Calculations on BaPtGa (space group Pnma) with PBE yield a total magnetic moment per atom of 0.00 μB per atom.